Computed values

HSE06 ΔSCF on r2SCAN geometries gives a Zn atom (with a share of the trapped electrons; neighbours O at 1.97 and 2.07 Å; H at 1.93 Å; nearest metal In at 2.64 Å; 1.93 Å from the defect) at an O vacancy holding one H (charge -1; as H on metal; the missing O was bonded to 1 Ga and 2 Zn; nearest metals Ga at 1.8 Å, Zn at 2.1 Å, Zn at 2.6 Å, In at 2.9 Å and Ga at 3.1 Å) in low-density amorphous InGaZnO$_{4}$ (5.53 g/cm³) (remark: not checked against measurements; a learned potential made the glass; the structure isn't a minimum in HSE06; it may ionize in a larger cell; metals trap two of the electrons, and in HSE06 such forms are almost never as stable as charge +1; includes a lasting rearrangement of the glass; without the cell's charged background, about 0.2 eV higher per unit of positive charge) a Zn 2p core-level binding energy shift relative to the Zn average in the defect-free film of 0.11 eV.
r2SCAN ΔSCF gives a Zn atom (neighbours O at 1.79, 1.92 and 1.98 Å; nearest metal Zn at 2.58 Å; 2.53 Å from the defect) at an O vacancy (charge +2; the missing O was bonded to 4 Zn; nearest metals Zn at 2.4 Å, Zn at 2.5 Å, Zn at 2.5 Å, Zn at 2.6 Å and Zn at 2.8 Å) in a-In-Zn-O (cation ratio In:Zn = 1:3) (remark: not checked against measurements; a learned potential made the glass; without the cell's charged background, about 0.2 eV higher per unit of positive charge) a Zn 2p core-level binding energy shift relative to the Zn average in the defect-free film of 0.53 eV.
r2SCAN ΔSCF predicts that a Zn atom (neighbours O at 1.96, 2.01, 2.09, 2.12 and 2.16 Å; nearest metal Zn at 2.92 Å) in amorphous oxide with a metal composition of In:Ga:Zn = 4:2:3 (defect-free quenched configuration #4) (remark: not checked against measurements; a learned potential made the glass) has a Zn 2p core-level binding energy shift relative to the Zn average in the defect-free film of -0.21 eV.
r2SCAN ΔSCF gives a Zn atom (neighbours O at 1.96, 1.98, 2.06 and 2.06 Å; nearest metal Zn at 3.08 Å; 2.13 Å from the defect) at an O vacancy (charge +2; the missing O was bonded to 1 In, 1 Ga and 2 Zn; nearest metals Zn at 1.7 Å, Zn at 2.1 Å, Ga at 2.3 Å, In at 2.7 Å and Zn at 3.1 Å) in amorphous oxide with a metal composition of In:Ga:Zn = 1:1:4 (remark: not checked against measurements; a learned potential made the glass; without the cell's charged background, about 0.2 eV higher per unit of positive charge) a Zn 2p core-level binding energy shift relative to the Zn average in the defect-free film of 0.56 eV.
HSE06 ΔSCF on r2SCAN geometries predicts that a Zn atom (neighbours O at 1.91, 1.96 and 1.99 Å; H at 1.69 Å; nearest metal Zn at 2.87 Å; 1.69 Å from the defect) at interstitial H (charge -1; as H on metal; nearest metals Zn at 1.7 Å, Zn at 1.7 Å, Zn at 2.7 Å, In at 2.9 Å and Zn at 3.0 Å) in amorphous oxide with a metal composition of In:Ga:Zn = 1:1:2 (remark: not checked against measurements; a learned potential made the glass; usually not the lowest form at this charge; without the cell's charged background, about 0.2 eV higher per unit of positive charge) has a Zn 2p core-level binding energy shift relative to the Zn average in the defect-free film of -0.10 eV.
LAK ΔSCF on r2SCAN geometries gives a Zn atom (neighbours O at 1.89, 1.91, 2.05 and 2.05 Å; nearest metal Ga at 2.80 Å; 3.63 Å from the defect) at an O vacancy (charge +2; the missing O was bonded to 2 Ga and 2 Zn; nearest metals Ga at 1.8 Å, Zn at 2.3 Å, Zn at 2.6 Å, Ga at 2.6 Å and Zn at 3.0 Å) in a-Ga-Zn-O (cation ratio Ga:Zn = 2:1) (remark: not checked against measurements; a learned potential made the glass; includes a lasting rearrangement of the glass; without the cell's charged background, about 0.2 eV higher per unit of positive charge) a Zn 2p core-level binding energy shift relative to the Zn average in the defect-free film of 0.55 eV.